| Formula | Method | Intrinsic activation energy of the surface step, from the adsorbed reactant [eV] |
|---|---|---|
| cyclo[CCHCHCHCH]* + * → cyclo[CCCHCHCH]* + H* over Rh(211) | RPBE//rev-vdW-DF2 | 0.83 |